Calculated properties

formula & case & functional & remark & standard reduction potential vs SHE [V] \\
\hline
aqueous half-reaction [MoO2F4]²⁻ + H⁺ + e⁻ ⇌ [MoOF4(OH)]²⁻ & - & PBE0-D3(BJ)/SMD//B3LYP-D4 with no outer waters & the same calculation in ωB97M-V/SMD missed its lab check; the method's mean absolute error on like measurements is 0.38 V & 0.20 \\
aqueous half-reaction [Cu(CH3O3S)(H2O)5]⁺ + e⁻ ⇌ [Cu(CH3O3S)(H2O)3] + 2 H2O & ligand, in any protonation state: methanesulfonate & ωB97M-V/C-PCM//B3LYP-D4 with no outer waters and a literature proton hydration energy & the same calculation in ωB97M-V/SMD missed its lab check & 0.66 \\
the aqueous half-reaction [Co(C2H7NO)(H2O)4]³⁺ + e⁻ ⇌ [Co(C2H7NO)(H2O)4]²⁺ & ligand, in any protonation state: ethanolamine & PBE0-D3(BJ)/SMD//B3LYP-D4 with 12 explicit outer waters & the method's mean absolute error on like measurements is 0.19 V & 1.62 \\
the aqueous half-reaction [Au(H2O)4]³⁺ + 2 e⁻ ⇌ [Au(H2O)2]⁺ + 2 H2O & - & LC-ωPBE-D3(BJ)/SMD//B3LYP-D4 with no outer waters and a literature proton hydration energy & the same calculation in ωB97M-V/SMD missed its lab check; the method's mean absolute error on like measurements is 0.44 V & 2.21 \\